Simulation summary

| compound | system | functional | remark | thermodynamic threshold (T = 0 K) [eV] |
|---|---|---|---|---|
| gas-phase dissociative electron attachment e⁻ + Hf(vinyl)Cl3 → Hf(vinyl)Cl2⁻ + Cl | - | CCSD(T)//ωB97X-D3(BJ) | not checked against measurements | 3.84 |
| the gas-phase dissociative ionization e⁻ + Bi(SH)2 → Bi(SH)⁺ + SH + 2 e⁻ | - | PBE0-D3(BJ)//ωB97X-D3(BJ) | not checked against measurements | 9.83 |
| the gas-phase dissociative ionization e⁻ + HfBr2 → HfBr + Br⁺ + 2 e⁻ | - | PBE0-D3(BJ)//ωB97X-D3(BJ) | not checked against measurements; includes a large, rough spin-orbit shift | 16.38 |
| process ScH2(g) + e⁻ → ScH(g) + H⁺(g) + 2e⁻ | - | ωB97M-V//ωB97X-D3(BJ) | not checked against measurements; a ground state's spin is unsure; spin-contaminated | 16.19 |
| Cl⁻ + WClBr3⁺ ion-pair channel of gas-phase WCl2Br3 under electron impact | - | r2SCAN-D4//ωB97X-D3(BJ) | not checked against measurements | 6.99 |
| gas-phase ion-pair formation e⁻ + PdMe2 → PdMe⁺ + CH3⁻ + e⁻ | - | r2SCAN-D4//ωB97X-D3(BJ) | not checked against measurements | 10.38 |
| gas-phase ion-pair formation e⁻ + InMeF(dmp) → InMe(dmp)⁺ + F⁻ + e⁻ | dmp: 3-dimethylaminopropyl | r2SCAN-D4//ωB97X-D3(BJ) | not checked against measurements | 7.09 |
| gas-phase electron-impact dissociative ionization e + SiHFBr → SiFBr⁺ + H + 2e | - | CCSD(T)//ωB97X-D3(BJ) | not checked against measurements | 11.75 |
| gas-phase electron-impact dissociative ionization e + IrFCl3 → IrFCl2⁺ + Cl + 2e | - | ωB97M-V//ωB97X-D3(BJ) | not checked against measurements; a ground state's spin is unsure | 12.20 |
| process ZrOBr2(g) + e⁻ → ZrOBr(g) + Br⁺(g) + 2e⁻ | - | r2SCAN-D4//ωB97X-D3(BJ) | not checked against measurements | 16.21 |
| gas-phase ion-pair formation e⁻ + Ta(O)Me → TaMe⁺ + O⁻ + e⁻ | - | ωB97M-V//ωB97X-D3(BJ) | not checked against measurements; spin-contaminated | 13.34 |
| gas-phase dissociative electron attachment e⁻ + c-C4H2F6 → C4HF6⁻ (SMILES FC1(F)[CH]C(F)(F)C1(F)F) + H | parent molecule: 1,1,2,2,3,3-hexafluorocyclobutane | r2SCAN-D4//ωB97X-D3(BJ) | not checked against measurements | 1.21 |
| the gas-phase dissociative ionization e⁻ + SnCl2(CO) → SnCl(CO) + Cl⁺ + 2 e⁻ | - | PBE0-D3(BJ)//ωB97X-D3(BJ) | not checked against measurements | 16.73 |
| gas-phase ion-pair formation e⁻ + AcOnBu → CH3CH2CH2CHOC(O)CH3⁺ + H⁻ + e⁻ | parent molecule: butyl acetate | r2SCAN-D4//ωB97X-D3(BJ) | not checked against measurements | 9.79 |
| gas-phase ion-pair formation e⁻ + Mg(NEtMe)(OH) → Mg(OH)⁻ + NEtMe⁺ (rearranged) + e⁻ | - | r2SCAN-D4//ωB97X-D3(BJ) | not checked against measurements | 7.00 |
| dissociative electron attachment to gas-phase SiH3(OAc) yielding SiH2(OAc)⁻ + H | - | ωB97M-V//ωB97X-D3(BJ) | not checked against measurements | 2.21 |